We ran DFT-r2SCAN on trigonal As1 B1 Ga1 P1 (P3m1) and found that its lattice constant a is 3.583 Å and its c-axis length is 6.075 Å.

When a trigonal Ge1 Se1 Sn2 Te2(11-20) slab (P3m1) (8.7 Å film) is calculated with HSE06@PBE, the theoretical electronic band gap is 1.08 eV.

When orthorhombic C3 Nb1 Ta1 Ti1 (Imm2) is calculated with DFT-PBEsol, the electronic density of states near the Fermi level (within about 0.4 eV) is 0.311 states/eV per atom.

We ran mBJ on Sb substituting for Si in SiO2 (I4/mcm) (1 in 8) and found that its total magnetization of the cell is 1 μ_B and its highest spin moment of any atom is 0.311 μ_B.